{"formula": "LiScTiRuO6", "sg": "P21, monoclinic", "xc": "SevenNet-l3i5 (machine-learned potential)", "remark": "doubtful: the cell and its end members may not have kept one structure", "energy of mixing ΔE_mix (reference states: LiScTi2O6 and LiScRu2O6, both in space group Pmc21) [meV per atom]": 25.61}